When an N atom (in C8H24N4Ta; bonded to 2 C and Ta) of the adsorbed product of the step Ta(NMe2)5 → Ta(NMe2)4* + NMe2* on clean W(110) (surface coverage 0.88 nm⁻²) is calculated with RPBE ΔSCF on r2SCAN+rVV10 geometries (remark: not checked against measurements; the product may have lower forms; the hole is probably overscreened in this small cell; a charge-transfer final state, so the main line may lie higher), the core-level N 1s binding-energy shift (relative to N bonded to 2 C and Ta in gaseous Ta(NMe2)5, a mean over 5 such atoms, after adding the adsorbate-free surface's work function) is 0.42 eV.
We ran r2SCAN with HSE06 band edges on substitutional vanadium on the niobium site in B-diniobium pentoxide (C2/c, No. 15) (optimal growth conditions for doping, V at -3.88 eV and Nb at -5.06 eV on a chemical-potential scale where the pure elements are 0) (remark: not checked against measurements) and found that its defect formation energy at the valence band maximum (q = 0) is 0.62 eV, its defect formation energy at the valence band maximum (q = -1) is 3.53 eV, its defect formation energy at the valence band maximum (q = -2) is 7.00 eV, its defect formation energy at the valence band maximum (q = -3) is 10.86 eV and its E_form (EF at midgap) is 0.62 eV.
When a pair made of substitutional yttrium on the zirconium site and an interstitial hydrogen atom (Y_{Zr}–Hᵢ) in ordered Hf₀.₅Zr₀.₅O₂ (Pc, No. 7) (spin state with total moment 1 μB for defect charge -1 and 0 μB for defect charge -2, metastable form of the defect at charge -2) is calculated with DD-r2SCAN (remark: one charge is never the lowest (negative U); the host also self-traps holes; such values missed their lab check), the vertical photoluminescence energy for hole capture at charge -2 is 1.08 eV.
We ran RPBE at r2SCAN's lattice on a pair made of substitutional nitrogen on the phosphorus site and substitutional sulfur on the phosphorus site (NP–SP) in 3C-gallium monophosphide (charge +1, Cs symmetry, local vibrational mode: the 3rd highest of 3) and found that its harmonic frequency calculated in the 64-atom host supercell with one k-point is 458 cm-1.